Calculated properties

Formula; Case; Theory; Remark; Result
amorphous 3:1:2 indium-gallium-zinc oxide; O atom (neighbours Zn at 1.95 Å (which has 4 O), In at 2.06 Å (6 O), In at 2.08 Å (5 O)), defect-free, melt-quenched sample 7; r²SCAN; "not checked against measurements; a learned potential made the glass"; initial-state ΔBE(O 1s) vs. the O mean in the defect-free film -0.33 eV
gaseous Ni(CH3N(CH3)CH2C(CH3)O)(dmap); dmap: 1-dimethylamino-2-propoxide; ωB97M-V//ωB97X-D3(BJ); -; spin multiplicity M of the ground electronic state 2
adsorbate-free GaN(10-10); neutral Be atom on Ga's site, in-plane supercell area 1.32 nm²; r2SCAN+rVV10; a carrier lies partly on the slab's underside; "Bader charge of the Be atom (in the top atomic layer) 1.73 e; Bader charge of the Be atom (in the second atomic layer) 1.73 e; Bader charge of the Be atom (in the third atomic layer) 1.73 e; Bader charge of the Be atom (in the fourth atomic layer) 1.73 e; Bader charge of the Be atom (in the sixth atomic layer) 1.73 e"
the gas-phase ion-pair formation e⁻ + SiCl(OH)3 → Si(OH)3⁺ + Cl⁻ + e⁻; -; PBE0-D3(BJ)//ωB97X-D3(BJ); not checked against measurements; thermodynamic energy threshold E_thr at 0 K 8.26 eV